According to PBE+D3, α-BaSnP2O8 (remark: doubtful) has a directionally averaged hole effective mass (harmonic mean) of 2.389 m_e.
At the PBEsol+D3 level, ordered Cd0.25Mg0.75O [P3m1, no. 156] shows a directionally averaged hole effective mass (harmonic mean) of 1.129 m_e.